Computed values

Zr5Tl4C4 (space group P-3m1); r²SCAN; density: 9.09 g/cm³; cohesive energy: 5.84 eV/atom; states at Fermi level: 0.238 per eV per atom
As2Te2S (space group R-3m); rev-vdW-DF2; energy of formation: -0.1 eV/atom
Si2C2H (space group P3m1); HSE; calculated least direct gap: 4.01 eV
SnGeSe2 (space group R3m); the study of doping limits (r2SCAN, against HSE06's band edges); p-type doping limit above the valence-band top: -0.38 eV; n-type doping limit below the conduction-band bottom: 0.45 eV
YRhO3 (yttrium rhodium oxide) (space group Cmcm), Sr_Y defect; the study of a defect (r2SCAN, against HSE06's band edges); defect's formation energy in mid-gap, under the growth that favours it: 0.26 eV
Sb2SiO5 (space group P21/c); HSE; calculated band gap: 4.2 eV
Sc-Sn compound ScSn (space group Cmcm); r²SCAN; density: 5.72 g/cm³; energy above competing phases: 35 meV/atom; cohesive energy: 4.30 eV/atom; states at Fermi level: 0.57 per eV per atom
NiAs-type MgSe (space group P63/mmc); r2SCAN+U, scaled to measurement; energy of Mn²⁺'s emission from r2SCAN+U: 1.85 eV
Mg2Sn3Se6S2 (space group P213); r2SCAN+rVV10; bulk modulus: 48 GPa
Bi16NiPtTi14O56 (space group C2); r²SCAN; density: 7.54 g/cm³; energy above competing phases: 28 meV/atom; cohesive energy: 5.32 eV/atom
CsCuTiTe3 (space group Cmcm); a learned potential, on slabs that it relaxed and DFT didn't; mean surface energy of the equilibrium shape, from slabs that a learned potential relaxed and DFT didn't: 0.38 J/m²; share of the equilibrium shape on its main form of face, from slabs that a learned potential relaxed and DFT didn't: 21 %; flatness of the equilibrium shape, from slabs that a learned potential relaxed and DFT didn't: 1.1; elongation of the equilibrium shape, from slabs that a learned potential relaxed and DFT didn't: 1.04; sphericity of the equilibrium shape, from slabs that a learned potential relaxed and DFT didn't: 0.94
CuS4O13 (space group P-1); r2SCAN+U+rVV10 (remark: the magnetic order is undecided); net moment: 0.1 μB/atom
TiPd (space group Pnma); r²SCAN; energy of formation: -0.5 eV/atom
TaReO6 (tantalum rhenium oxide) (space group Pc), (110) facet; r²SCAN; surface energy: 0.5 J/m2
BaAgScTe3 (barium silver scandium telluride) (space group Cmcm); r2SCAN+rVV10; net moment: 0.0 μB/atom
Zr-Fe-Pd compound Zr2Fe3Pd (space group R-3m), (02-21) facet; r²SCAN; surface energy: 2.1 J/m2